Calculated properties

According to HSE06, RhNiAl$_{2}$ (Pmma, No. 51) (remark: doubtful: it includes the strain energy of another functional's geometry) has a total-energy difference E − E_P4/mmm of 2.29 meV/atom.
According to HISS, Ta$_{3}$Ru (Fm$\bar{3}$m, No. 225) (remark: doubtful: it includes the strain energy of another functional's geometry) has a total-energy difference E − E_P4/mmm of 156.3 meV/atom.